GGA-PBEsol predicts that Ba₂AuP [Fm3̄m, no. 225] (remark: doubtful) has a static dielectric constant of 38.

PET-MAD-S 1.6 (machine-learned potential) gives hexagonal YSi₂ (+1.6% axial strain along [0001] at fixed cross-section) a lowest optical phonon at the zone centre (negative if imaginary) of 141.8 cm⁻¹.

rVV10 gives Rb₂Zn₂H₄ClF [I4/mmm, no. 139] a shear modulus (Hill average) of 18.42 GPa, a Young's modulus (Hill average) of 48.32 GPa, an elastic constant C11 of 126.6 GPa, an elastic constant C12 of -0.61 GPa, an elastic constant C13 of 19.96 GPa and an elastic constant C33 of 63.98 GPa.

HSE gives MgY₃O [Pm3̄m, no. 221] a lowest optical phonon at the zone centre (negative if imaginary) of 131.7 cm⁻¹.

EAM (force field) predicts that WNi3 [Pm-3n] has a bulk modulus of 187 GPa.

AM05 gives Zn₃Al [Cmmm, no. 65] (remark: doubtful) a density of states within about 0.2 eV of the Fermi level of 0.256 states/eV per atom.

DFT-LDA predicts that LaYTl₂S₄ [P2/m, no. 10] has a volume of 26 Å³/atom.

HSEsol+SOC predicts that YZrIr₂Al [I4̄m2, no. 119] (+2.4% axial strain along [001] at fixed cross-section) has a density of states within about 0.2 eV of the Fermi level of 0.471 states/eV per atom, an energy relative to the unstrained cell of 8.604 meV/atom and a uniaxial stress, positive in tension of 5.916 GPa.